First-principles data

Formula & Space group & Case & Method & Remark & Result \\
\hline
monoclinic Ga2 Si1 & C2/m & - & DFT-LDA & doubtful & mean Fermi speed 12.31 10⁵ m/s \\
hexagonal Ir1 La1 Ni1 & P6̄m2 & - & BLYP & - & mean Fermi speed 1.628 10⁵ m/s \\
rhombohedral Au1 Cu1 Sr2 & R3m & - & r2SCAN meta-GGA & doubtful & mean Fermi speed 4.837 10⁵ m/s; c-axis Drude plasma frequency 3.882 eV; bulk resistivity × MFP, c direction 20.93 10⁻¹⁶ Ω m² \\
PdCu2Ag & P4/mmm & on the lattice of PdCu2In & r2SCAN meta-GGA & - & mean Fermi speed 8.006 10⁵ m/s \\
Ti2WPt & Fm-3m & on the lattice of Ti2WCu & MS-B86bl & doubtful & mean Fermi speed 3.776 10⁵ m/s \\
tetragonal Fe2 Ni1 W1 & P4/mmm & under an applied pressure of 5 GPa & r2SCAN meta-GGA & - & mean Fermi speed 3.797 10⁵ m/s; spin polarization near the Fermi level -50.64 %; maximum site-projected spin moment 1.652 μ_B \\
tetragonal Ga1 Nb2 Ti1 & P4/mmm & - & r2SCAN meta-GGA & doubtful & mean Fermi speed 2.816 10⁵ m/s \\
rhombohedral Si1 Zn1 & R3̄m & - & vdW-DF-cx & doubtful & mean Fermi speed 11.31 10⁵ m/s \\
tetragonal Ag1 Zn1 & P4/nmm & - & r2SCAN meta-GGA & doubtful & mean Fermi speed 11.82 10⁵ m/s \\
tetragonal Al1 In1 Pd2 & P4/mmm & - & GGA-PBEsol & doubtful & mean Fermi speed 8.651 10⁵ m/s \\
4H-Au & - & P63/mmc symmetry prior to optimization & GGA-PBEsol & doubtful & mean Fermi speed 12.99 10⁵ m/s; ΔE vs. FCC 1.03 meV atom⁻¹ \\
tetragonal Mg1 Ti2 Zr1 & P4mm & - & r2SCAN meta-GGA & doubtful & mean Fermi speed 1.986 10⁵ m/s \\
tetragonal Ag1 Pd2 Sn1 & P4/mmm & - & OFR2 & doubtful & mean Fermi speed 6.814 10⁵ m/s \\
tetragonal Cd1 Nb1 Ni2 & P4/mmm & - & GGA-PBEsol & doubtful & mean Fermi speed 3.793 10⁵ m/s \\
hexagonal Cu1 Hg1 & P6̄m2 & - & DFT-LDA & doubtful & mean Fermi speed 12.25 10⁵ m/s \\
tetragonal In2 Pd1 Sc1 & P4/mmm & - & DFT-LDA & - & mean Fermi speed 3.952 10⁵ m/s \\
tetragonal Au2 Ga1 Mg1 & P4/mmm & - & GGA-PBEsol & doubtful & mean Fermi speed 11.73 10⁵ m/s \\
hexagonal In1 Sn1 & P6₃/mmc & - & LDA (VWN) & doubtful & mean Fermi speed 10.14 10⁵ m/s \\
tetragonal Ga1 In1 Mg2 & P4/mmm & - & SG4 & doubtful & mean Fermi speed 10.60 10⁵ m/s \\
tetragonal Mg1 Rh2 W1 & P4/mmm & +3% equibiaxial strain in (100) & GGA-PBEsol & doubtful & mean Fermi speed 4.871 10⁵ m/s; strain-induced change in total energy 24.82 meV atom⁻¹ \\
tetragonal Ta1 Zn3 & P4/mmm & - & r2SCAN+SOC & doubtful & mean Fermi speed 6.469 10⁵ m/s \\
orthorhombic Al1 Cu1 Ni1 Pt1 & Pmmm & - & GGA-PBEsol & doubtful & mean Fermi speed 4.272 10⁵ m/s \\
cubic Co1 Mo1 Nb1 Ti1 & F4̄3m & - & SCAN & doubtful & mean Fermi speed 4.145 10⁵ m/s \\
cubic Te1 Zr3 & Pm3̄m & with the lattice vectors of Ti₃Te & r2SCAN meta-GGA & doubtful & mean Fermi speed 4.397 10⁵ m/s \\